formula & symmetry & case & theory & remark & result \\
\hline
M-type LuTaO4 & C2/c & +1% biaxial strain in the (001) plane, other dimensions held & r²SCAN & doubtful & m$_e$* 1.51 m₀ \\
C$_4$H$_4$N$_6$S$_2$ & C2/c & at 2 gigapascals & MACE-MPA-0+D3(BJ) (machine-learned potential) & doubtful: it relaxed to a cell whose proportions differ from the given one's by over 8%; without LO-TO splitting & maximum zone-center phonon frequency (no LO-TO splitting) 3184 cm-1 \\
Ir$_4$NbMg$_3$ & Cmmm & - & HISS & - & D(E) averaged from about 0.4 eV below to about 0.4 eV above E$_F$ 0.226 states/eV per atom \\
CaGeS2O8 & R-3m & - & HSE06 & - & calculated energy band gap 5.1 eV \\